Simulation summary

| crystal | system | method | remark | energy of the hydroxyl pair with respect to the undissociated molecule [eV] |
|---|---|---|---|---|
| single H2O inserted as an intact molecule or an OH pair into a low-density (5.24 g/cm³) a-InGaZnO4 model | at a site beside a void where it rests at charge 0 as two hydroxyls, with O bonded to Zn at 2.04 Å, In at 2.15 Å, In at 2.61 Å, and O bonded to Zn at 1.90 Å, Zn at 2.00 Å | DD-PBE0 | a learned potential made the glass; not checked against measurements, and a related check on crystals missed; one site in one model | -0.53 |